Calculated properties

## LaAg2Al3 in P6/mmm, No. 191
HSEsol results
calculated band gap: 0.00 eV

## Pd2CdZn6 in P-62m
HSE results
calculated band gap: 0.00 eV

## LuSc3In4 in I4/mmm, No. 139
r²SCAN results
calculated band gap: 0.00 eV

## wurtzite BeTe, (11-20) biaxial strain, ε = -0.75%
PBEsol+D3(BJ) results
calculated band gap: 2.79 eV
experiment: unstrained BeTe (F-43m): band gap 2.8 eV

## NaSrAlH6 in F-43m, No. 216, [001]–[110] shear strain: +1.5%
HSE results
calculated band gap: 3.62 eV

## CaCdGe in P4/nmm, No. 129
HSE results
calculated band gap: 0.00 eV

## Hf3SSe5 in R3, No. 146
optB88-vdW results
calculated band gap: 0.59 eV

## scheelite SrWO4, +1.5% [110] uniaxial strain, lateral dimensions fixed
HSE results
calculated band gap: 6.05 eV

## RuPb2 in I4/mcm, No. 140
HSE results
calculated band gap: 0.00 eV

## Ga2AlBAs4 in P-42m, No. 111
B3PW91 results
calculated band gap: 1.56 eV

## LiBiOSe in P4/nmm, No. 129
AM05+SOC results
calculated band gap: 1.05 eV

## CaAgAsO4 in Cmcm, No. 63
optB88-vdW results
calculated band gap: 1.25 eV

## monoclinic NO2 in P21/c
optB88-vdW results
calculated band gap: 2.64 eV

## B4N2PAs in P3m1, No. 156, [11-20]–[0001] shear strain: +0.75%
GGA-PBEsol results
calculated band gap: 0.00 eV

## Zr3Au2Cd in P4/mmm, No. 123, keeping the Zr3Au2In lattice
OFR2 results
calculated band gap: 0.00 eV

## NaZnCl3 in Cmc21, No. 36
HSE06+D3(BJ) results
calculated band gap: 5.65 eV

## Ca3Al2S6 in R3, No. 146
HSE results
calculated band gap: 3.31 eV

## Mg3Ga2O6 in R3m, No. 160, (0001) biaxial strain, ε = -0.8%
GW (G₀W₀@HSE06) results
calculated band gap: 5.21 eV

## AgZnInSe3 in P1, No. 1
r²SCAN results
calculated band gap: 0.38 eV

## ScZrCo2 in Cmmm, No. 65
GGA-PBEsol results
calculated band gap: 0.00 eV

## BaO in P63/mmc
DFT-LDA results
calculated band gap: 2.05 eV
experiment: BaO (phase not stated): band gap 3.8 eV (123 to 303 K)

## ScGaN2 in P3m1, -1.5% uniaxial strain along [1-100]
HSE results
calculated band gap: 3.45 eV

## VAl2 in Cmmm, No. 65
DFT-LDA results
calculated band gap: 0.00 eV

## In3AlP3Sb in R3m, +2.25% shear strain between [0001] and [11-20]
HSE results
calculated band gap: 0.16 eV

## PbSnSeTe in R-3m
HSE results
calculated band gap: 0.32 eV

## MoCu in P63/mmc, No. 194
HSE results
calculated band gap: 0.00 eV

## KBaI3 in Cmcm, No. 63
HSE results
calculated band gap: 4.58 eV

## SrAgZn in P4/nmm, No. 129
HSE results
calculated band gap: 0.00 eV

## ZrVGe in P4/nmm, No. 129
revTPSS results
calculated band gap: 0.00 eV

## LuScZnIn in I4/mmm, No. 139, +3% biaxial (110) strain at constant perpendicular cell length
GGA-PBEsol results
calculated band gap: 0.00 eV

## La5YO9 in P31m, No. 157
HSE results
calculated band gap: 5.35 eV

## Cs2SeI4 in I4/mmm, No. 139, +3% biaxial (001) strain at constant perpendicular cell length
HSE results
calculated band gap: 2.40 eV